Calculated properties

GLLB-SC gives BiSbSe2Te in R3m a me* of 0.15 m0. RPBE predicts that Sr₃MgNb₂O₉ in P3̄m1, trigonal (under uniaxial strain of +1% in the [112̄0] direction, other dimensions fixed) has a me* of 0.70 m0. mBJ predicts that Pb₇S₆Se in C2/m, monoclinic (under uniaxial strain of -1% in the [001] direction) has a me* of 0.21 m0. PBE gives RbV₂O₅ in Pmmn, orthorhombic (remark: doubtful) a me* of 4.73 m0. PBE predicts that BaCaTi2O6 in P4mm (-1.5% biaxial strain in the (001) plane) has a me* of 0.76 m0. PBE+D3 gives LiAuCl₂ in R3̄m, rhombohedral a me* of 0.35 m0. LDA gives 27R-SiC in R3m (+2% biaxial strain in the (0001) plane) a me* of 0.37 m0. As measured, unstrained SiC (phase not stated) has an electron mass of 0.6 m_e (mean value). r²SCAN+D3(BJ) predicts that In₂PAs in P3m1, trigonal (remark: doubtful: the gap is so narrow that the bands may be inverted) has a me* of 0.03 m0. r²SCAN predicts that ZrGeO₄ in R3̄m, rhombohedral ([11̄00], [0001] shear strain component = +2.4%) has a me* of 0.73 m0. PBEsol predicts that Na₂TaNbO₆ in R3, rhombohedral has a me* of 0.71 m0. PBE predicts that TiO₂ in Fd3̄m, cubic (-2.4% (001) biaxial strain) has a me* of 0.93 m0. In experiments on unstrained TiO2 (anatase, I41/amd), the electron mass is 1 m_e (smallest effective mass, slightly oxygen-deficient). PBEsol+D3(BJ) gives GeC in P3m1, trigonal (-1.5% (0001) biaxial strain) a me* of 0.74 m0.